{"formula": "barium nickelate (BaNiO3)", "sg": "P63mc", "case": "+1.5% equibiaxial strain in (0001)", "xc": "GGA-PBEsol", "strain energy [meV per atom]": 3.508, "average in-plane stress (σxx + σyy)/2 (tensile > 0) [GPa]": 3.053}
{"formula": "FeTi2Si2", "sg": "P4/mbm", "case": "+1.5% biaxial strain in the (100) plane, other dimensions held", "xc": "r²SCAN", "remark": "doubtful", "strain energy [meV per atom]": 5.973, "average in-plane stress (σxx + σyy)/2 (tensile > 0) [GPa]": 4.905}
{"formula": "Al4Ag5", "sg": "Immm", "case": "-2.4% equibiaxial strain in (010)", "xc": "PET-OMAD-S (machine-learned potential)", "strain energy [meV per atom]": 6.032, "average in-plane stress (σxx + σyy)/2 (tensile > 0) [GPa]": -2.554}
{"formula": "Na2H11PO8", "sg": "Pmn21", "case": "+3% strain applied along the [100] axis", "xc": "r²SCAN+D3(BJ)-ATM", "strain energy [meV per atom]": 1.080, "σ (uniaxial, tension positive) [GPa]": 1.237}